DFT results

LaAgO3 in Ama2 / HLE16 (remark: doubtful) / effective mass of electrons 3.76 m_0
Na3 S3 Se1 Ta1 in No. 8 / r²SCAN / effective mass of electrons 1.12 m_0
Ni7Al in I4/mmm / SCAN (remark: doubtful: it includes the strain energy of another functional's geometry) / formation energy per atom -0.23 eV/atom
LaCO in C2/m / optPBE-vdW / volume 17.5 Å³/atom
Ni8 Sn1 in No. 139, biaxially strained by +3% in the (001) plane / r²SCAN / volume 11.7 Å³/atom
Cr1 Rh4 in No. 87, uniaxial strain ∥ [100]: +0.5% / rev-vdW-DF2 / calculated E_gap 0.00 eV
Al1 In4 N5 in No. 44, under uniaxial strain of +2.4% in the [010] direction, other dimensions fixed / GFN1-xTB (tight binding) / min. optical phonon freq. at Γ (imag. as negative) 62.02 cm-1
Al1 Ga7 S8 in No. 156 / r2SCAN+D3(BJ) / volume 21.5 Å³/atom
Ag2 Ca1 S2 in No. 164 / r²SCAN / ρ_calc 5.122 g/cm³ / mean distance to the closest neighbouring atom 2.682 Å / a-axis length 4.178 Å / c-axis length 6.861 Å / ⟨d⟩ from the S site to its 7 NNs 2.744 Å
V2Al5Zn in Cmmm / PBEsol+SOC (remark: doubtful: the cell and its end members may not have kept one structure) / alloy formation enthalpy from the I4/mmm parent compounds VAl3 and VZn3 -15.92 meV atom⁻¹
Al4 Ca2 Cu1 Pd1 in No. 38 / r2SCAN+SOC / volume 19.6 Å³/atom
Li2GeS3 (lithium metathiogermanate) in No. 9 / M06-2X / calculated E_gap 6.32 eV